## Ru/Si-terminated CsCl-type RuSi(110) slab with F in a subsurface interstitial position, weakest-bound of 7 F_ads per cell (9.6 nm⁻²) taken to its lowest-energy F_sub site ≤ 2.15 Å deep, the rest remaining F_ads
RPBE on rescaled rev-vdW-DF2 geometries results
remark: the same calculation in rev-vdW-DF2 missed its lab check on pure metals; a host atom moved far off its site; metastable, as a structure with a displaced host atom lies over 1 eV lower; reference state: metastable, as a structure with another adatom moved lies lower
energy relative to F on the surface: 3.69 eV

## interstitial F in the subsurface of Si/Ti-terminated Ti5Si3(0001), 4.2 F/nm² adlayer (2 per cell), weakest-bound atom placed in its most stable position 2.15 to 4.3 Å beneath the surface, all others adsorbed
rev-vdW-DF2 results
remark: this method missed its lab check on pure metals
energy relative to F on the surface: 0.05 eV

## subsurface interstitial F under the Al/Co-terminated CoAl(110) surface, the most weakly bound atom of an adsorbed layer of 4.4 F atoms/nm² (3 per cell), with the others left on the surface, most stable site 2.15 to 4.3 Å deep
RPBE on rescaled rev-vdW-DF2 geometries results
remark: the same calculation in rev-vdW-DF2 missed its lab check on pure metals; metastable, as a structure with a displaced host atom lies over 1 eV lower
energy relative to F on the surface: 4.57 eV

## F absorbed interstitially beneath the Al-terminated (110) surface of γ-phase TiAl, indices of the four-atom cell, the most weakly bound atom of an adsorbed layer of 4.4 F atoms/nm² (3 per cell), with the others left on the surface, most stable site up to 2.15 Å deep
r2SCAN+rVV10 on rescaled rev-vdW-DF2 geometries results
remark: the same calculation in rev-vdW-DF2 missed its lab check on pure metals; the slab may have a lower magnetic state
energy relative to F on the surface: 2.46 eV

## subsurface interstitial F under the stepped Rh(211) surface, the most weakly bound atom of an adsorbed layer of 5.6 F atoms/nm² (4 per cell), with the others left on the surface, most stable site 2.15 to 4.3 Å deep
rev-vdW-DF2 results
remark: this method missed its lab check on pure metals
energy relative to F on the surface: 4.74 eV